{"formula": "V5Pt3", "sg": "P-4m2", "xc": "r²SCAN-L", "DOS within ~0.2 eV of EF [states/eV per atom]": 1.445}
{"formula": "NbMo2Se2Te4", "sg": "P3m1", "xc": "HISS+SOC", "DOS within ~0.2 eV of EF [states/eV per atom]": 0.276}
{"formula": "cadmium(II) oxide (CdO)", "sg": "Pm-3n", "xc": "DFT-r2SCAN", "Poisson's ratio νH in the Hill approximation": 0.429, "longitudinal sound velocity vl (polycrystalline) [km/s]": 4.443, "aggregate shear-wave velocity VS [km/s]": 1.569, "ΘD (elastic) [K]": 194.6, "experimental value": "CdO (cubic, Fm-3m): Debye temperature 415 K"}
{"formula": "SrGdO4", "sg": "Cm", "case": "on the lattice of SrLaO4", "xc": "DFT-r2SCAN", "remark": "doubtful: the cells may be in different spin or electronic states, so their differences needn't come from the stated change", "lowest zone-centre optic mode frequency (negative when imaginary) [cm-1]": 95.87}
{"formula": "MgIr2In", "sg": "P4/mmm", "xc": "DFT-PBEsol", "formation energy [eV per atom]": -0.20}
{"formula": "Na2ThP2", "sg": "P-3m1", "xc": "PET-OMat-S+D3(BJ) (machine-learned potential)", "mean atomic volume [A^3/atom]": 23.7}
{"formula": "Cs2KAlH6", "sg": "Fm-3m", "xc": "DFT-PBEsol", "static εr": 8.4}
{"formula": "NiCu3", "sg": "I4/mmm", "xc": "PET-OMat-S (machine-learned potential)", "mean atomic volume [A^3/atom]": 11.5}
{"formula": "Li2ThPbSe4", "sg": "P2/m", "xc": "DFT-r2SCAN", "remark": "without LO-TO splitting", "highest-frequency Γ mode without LO–TO splitting [cm-1]": 233}
{"formula": "ScPdCuZn", "sg": "F-43m", "xc": "DFT-PBEsol", "remark": "without LO-TO splitting", "highest-frequency Γ mode without LO–TO splitting [cm-1]": 245}
{"formula": "SrCaCl4", "sg": "Cmmm", "xc": "r²SCAN+SOC", "mh* (harmonic average over directions) [m_0]": 2.411}
{"formula": "BaSi6N8O", "sg": "Imm2", "case": "at 6 GPa", "xc": "DFT-PBEsol", "remark": "without LO-TO splitting", "highest-frequency Γ mode without LO–TO splitting [cm-1]": 1150}
{"formula": "CaMn2NP", "sg": "Cmcm", "xc": "PET-OMat-S (machine-learned potential)", "mean atomic volume [A^3/atom]": 12.9}
{"formula": "BaMoAsO6", "sg": "P312", "xc": "PBEsol+U", "largest atomic spin magnetic moment [μ_B]": 0.931}
{"formula": "As3S3O2", "sg": "I4/mmm", "xc": "r²SCAN+D3(BJ)", "calculated band gap [eV]": 0.00}
{"formula": "Na5Ge2", "sg": "R-3m", "xc": "DFT-r2SCAN", "DOS within ~0.2 eV of EF [states/eV per atom]": 0.260}
{"formula": "Lu2ScSn3O6", "sg": "C2/m", "xc": "DFT-PBEsol", "calculated band gap [eV]": 0.00}
{"formula": "Rb2MoI4Br2", "sg": "I4/mmm", "xc": "BEEF-vdW", "mean atomic volume [A^3/atom]": 41.9}
{"formula": "Mg2GeS4", "sg": "I-42m", "xc": "DFT-r2SCAN", "formation energy [eV per atom]": -1.13}
{"formula": "SrYInSnO6", "sg": "R3", "xc": "DFT (LDA)", "remark": "doubtful", "mh* (harmonic average over directions) [m_0]": 2.471}
{"formula": "D0a NbNi3", "case": "+1% uniaxial strain along [010]", "xc": "DFT-r2SCAN", "DOS within ~0.2 eV of EF [states/eV per atom]": 0.638, "E(ε) − E(0) [meV/atom]": 1.113, "longitudinal stress in uniaxial tension (+) or compression (−) [GPa]": 2.891}
{"formula": "half-Heusler TiPtGe", "sg": "F-43m", "case": "at 5 GPa", "xc": "SevenNet-l3i5 (machine-learned potential)", "mean atomic volume [A^3/atom]": 17.3}
{"formula": "CaCu2Sn", "sg": "P4/mmm", "xc": "r²SCAN+SOC", "formation energy [eV per atom]": -0.03}
{"formula": "BZO (BaZrO3)", "sg": "R-3", "xc": "DFT-PBEsol", "lowest zone-centre optic mode frequency (negative when imaginary) [cm-1]": 103.9, "average high-frequency dielectric constant": 4.284, "directionally averaged long-wavelength refractive index": 2.070, "signed birefringence (nε − nω)": -0.081, "experimental value": "BaZrO3 (Pm-3m): electronic permittivity 4"}